r2SCAN+rVV10 predicts that C12H14O2S (space group P21, no. 4) has a 2p orbital population per C atom (occupied states) of 2.9, a C 2p-band center vs. VBM (occupied states) of -4.73 eV, a 1s orbital population per H atom (occupied states) of 0.7, a H 1s-band center vs. VBM (occupied states) of -5.09 eV, a 2p orbital population per O atom (occupied states) of 4.7 and an O 2p-band center vs. VBM (occupied states) of -3.02 eV.
r²SCAN gives intermetallic Gd3Os (space group Pnma, no. 62) a 5d orbital population per Gd atom (occupied states) of 2.1, an occupied Gd 5d band center relative to the Fermi level of -1.74 eV, a 4f orbital population per Gd atom (occupied states) of 7.0, an occupied Gd 4f band center relative to the Fermi level of -5.21 eV, a 5d orbital population per Os atom (occupied states) of 7.2 and an occupied Os 5d band center relative to the Fermi level of -2.07 eV.
r²SCAN predicts that intermetallic NaLaGa4 (space group P-6m2, no. 187) has a 5d orbital population per La atom (occupied states) of 2.3, an occupied La 5d band center relative to the Fermi level of -2.75 eV, a 4f orbital population per La atom (occupied states) of 0.2, an occupied La 4f band center relative to the Fermi level of -1.88 eV, a 4s orbital population per Ga atom (occupied states) of 1.1 and an occupied Ga 4s band center relative to the Fermi level of -6.78 eV.
r2SCAN+rVV10 gives the sodium thallium yttrium chloride NaTl2YCl6 (space group P21/c, no. 14) a 6s orbital population per Tl atom (occupied states) of 2.0, a Tl 6s-band center vs. VBM (occupied states) of -2.65 eV, a 6p orbital population per Tl atom (occupied states) of 0.7, a 4d orbital population per Y atom (occupied states) of 1.6, a 3p orbital population per Cl atom (occupied states) of 5.5 and a Cl 3p-band center vs. VBM (occupied states) of -1.64 eV.
r²SCAN gives the zirconium vanadium oxide ZrV2O7 (space group Pa-3, no. 205) a 4d orbital population per Zr atom (occupied states) of 1.6, a Zr 4d-band center vs. VBM (occupied states) of -2.96 eV, a 3d orbital population per V atom (occupied states) of 2.9, a V 3d-band center vs. VBM (occupied states) of -3.08 eV, a 2p orbital population per O atom (occupied states) of 4.8 and an O 2p-band center vs. VBM (occupied states) of -1.95 eV.
r²SCAN predicts that intermetallic LaZr2Pd9 (space group P4/mmm, no. 123) has a 4d orbital population per Pd atom (occupied states) of 9.3 and an occupied Pd 4d band center relative to the Fermi level of -3.37 eV.
r²SCAN gives the strontium aluminum silicide SrAl3Si (space group I4mm, no. 107) a 3p orbital population per Al atom (occupied states) of 2.3, an occupied Al 3p band center relative to the Fermi level of -3.75 eV, a 3p orbital population per Si atom (occupied states) of 3.2 and an occupied Si 3p band center relative to the Fermi level of -3.69 eV.
r²SCAN gives In2Ga8Al (space group P4/mmm) a 5s orbital population per In atom (occupied states) of 1.2, an occupied In 5s band center relative to the Fermi level of -4.49 eV, a 5p orbital population per In atom (occupied states) of 1.6, an occupied In 5p band center relative to the Fermi level of -3.82 eV, a 4s orbital population per Ga atom (occupied states) of 1.2 and an occupied Ga 4s band center relative to the Fermi level of -5.67 eV.
r²SCAN gives intermetallic Ca2In3Sn4 (space group C2/m, no. 12) a 5s orbital population per In atom (occupied states) of 1.5, an occupied In 5s band center relative to the Fermi level of -4.67 eV, a 5p orbital population per In atom (occupied states) of 1.9, an occupied In 5p band center relative to the Fermi level of -3.20 eV, a 5s orbital population per Sn atom (occupied states) of 1.6 and an occupied Sn 5s band center relative to the Fermi level of -6.85 eV.
r2SCAN+rVV10 predicts that SnSi2Se6 (space group C2/c, no. 15) has a 5s orbital population per Sn atom (occupied states) of 1.3, a Sn 5s-band center vs. VBM (occupied states) of -7.92 eV, a 5p orbital population per Sn atom (occupied states) of 2.0, a 3p orbital population per Si atom (occupied states) of 2.3, a 4p orbital population per Se atom (occupied states) of 4.4 and a Se 4p-band center vs. VBM (occupied states) of -2.36 eV.
r²SCAN gives Ba6O5F (space group C2/m, no. 12) a 5p orbital population per Ba atom (occupied states) of 5.8, an occupied Ba 5p band center relative to the Fermi level of -14.12 eV, a 2p orbital population per O atom (occupied states) of 5.3, an occupied O 2p band center relative to the Fermi level of -3.96 eV, a 2p orbital population per F atom (occupied states) of 5.7 and an occupied F 2p band center relative to the Fermi level of -7.69 eV.
r²SCAN gives the thulium silver germanide TmAgGe (space group P-62m, no. 189) a 5d orbital population per Tm atom (occupied states) of 2.1, an occupied Tm 5d band center relative to the Fermi level of -2.87 eV, a 4d orbital population per Ag atom (occupied states) of 9.7, an occupied Ag 4d band center relative to the Fermi level of -5.51 eV, a 4s orbital population per Ge atom (occupied states) of 1.4 and an occupied Ge 4s band center relative to the Fermi level of -9.07 eV.
r²SCAN gives Ti3Mn3GeSi2 (space group P-62m) a 3d orbital population per Ti atom (occupied states) of 3.0, an occupied Ti 3d band center relative to the Fermi level of -1.79 eV, a 3d orbital population per Mn atom (occupied states) of 5.7, an occupied Mn 3d band center relative to the Fermi level of -2.73 eV, a 4s orbital population per Ge atom (occupied states) of 1.4 and an occupied Ge 4s band center relative to the Fermi level of -9.72 eV.
r²SCAN predicts that Na5LuMo4O16 (space group I41/a) has a 2p orbital population per O atom (occupied states) of 4.8 and an O 2p-band center vs. VBM (occupied states) of -1.90 eV.
r²SCAN gives TlInCr2O8·2H2O (space group C2/m) a 6s orbital population per Tl atom (occupied states) of 1.9, a Tl 6s-band center vs. VBM (occupied states) of -1.93 eV, a 6p orbital population per Tl atom (occupied states) of 0.4, a Tl 6p-band center vs. VBM (occupied states) of -3.12 eV, a 5s orbital population per In atom (occupied states) of 0.5 and an In 5s-band center vs. VBM (occupied states) of -6.37 eV.
r²SCAN predicts that C15 CaIr2 (space group Fd-3m) has a 5d orbital population per Ir atom (occupied states) of 8.1 and an occupied Ir 5d band center relative to the Fermi level of -2.73 eV.
r2SCAN+rVV10 gives ZrSe2 (space group P63/mmc) a 4d orbital population per Zr atom (occupied states) of 2.7, a 4p orbital population per Se atom (occupied states) of 4.5 and a Se 4p-band center vs. VBM (occupied states) of -2.69 eV.
r²SCAN gives La2Rh4Sb3Te (space group P-4m2, no. 115) a 5d orbital population per La atom (occupied states) of 2.1, an occupied La 5d band center relative to the Fermi level of -2.51 eV, a 4f orbital population per La atom (occupied states) of 0.2, an occupied La 4f band center relative to the Fermi level of -1.73 eV, a 4d orbital population per Rh atom (occupied states) of 8.5 and an occupied Rh 4d band center relative to the Fermi level of -2.69 eV.
r²SCAN predicts that intermetallic Zr4GaSn (space group P4/mcc, no. 124) has a 4d orbital population per Zr atom (occupied states) of 3.0, an occupied Zr 4d band center relative to the Fermi level of -1.14 eV, a 4s orbital population per Ga atom (occupied states) of 1.1, an occupied Ga 4s band center relative to the Fermi level of -6.35 eV, a 4p orbital population per Ga atom (occupied states) of 2.5 and an occupied Ga 4p band center relative to the Fermi level of -1.98 eV.
r2SCAN+U gives Ba2Cu2SbO6 (space group C2/m) a 5p orbital population per Ba atom (occupied states) of 5.9, an occupied Ba 5p band center relative to the Fermi level of -11.96 eV, a 3d orbital population per Cu atom (occupied states) of 9.5, an occupied Cu 3d band center relative to the Fermi level of -3.18 eV, a 5s orbital population per Sb atom (occupied states) of 0.7 and an occupied Sb 5s band center relative to the Fermi level of -9.09 eV.
r2SCAN+rVV10 predicts that the potassium manganese hafnium sulfide K2MnHf3S8 (space group R3m, no. 160) has a 3p orbital population per K atom (occupied states) of 6.0, a K 3p-band center vs. VBM (occupied states) of -14.08 eV, a 3d orbital population per Mn atom (occupied states) of 5.3, a Mn 3d-band center vs. VBM (occupied states) of -2.64 eV, a 5d orbital population per Hf atom (occupied states) of 2.6 and a 3p orbital population per S atom (occupied states) of 4.8.
r2SCAN+rVV10 predicts that the rubidium gadolinium yttrium selenide Rb2GdYSe4 (space group P-3m1, no. 164) has a 4p orbital population per Rb atom (occupied states) of 6.0, a Rb 4p-band center vs. VBM (occupied states) of -10.44 eV, a 5d orbital population per Gd atom (occupied states) of 1.8, a 4f orbital population per Gd atom (occupied states) of 7.1, a Gd 4f-band center vs. VBM (occupied states) of -4.24 eV and a 4d orbital population per Y atom (occupied states) of 1.7.
r²SCAN predicts that YPdPt4 (space group F-43m) has a 4d orbital population per Y atom (occupied states) of 2.0, an occupied Y 4d band center relative to the Fermi level of -3.08 eV, a 4d orbital population per Pd atom (occupied states) of 9.5, an occupied Pd 4d band center relative to the Fermi level of -1.69 eV, a 5d orbital population per Pt atom (occupied states) of 8.9 and an occupied Pt 5d band center relative to the Fermi level of -3.41 eV.
r2SCAN+U gives Gd3Fe4CmO12 (space group Pm, no. 6) a number of electrons in occupied 6d states per curium atom of 1.2, an ε_6d − E_VBM (Cm, occupied states) of -3.24 eV, a number of electrons in occupied 5f states per curium atom of 7.1, an ε_5f − E_VBM (Cm, occupied states) of -0.75 eV, a 2p orbital population per O atom (occupied states) of 5.0 and an O 2p-band center vs. VBM (occupied states) of -2.61 eV.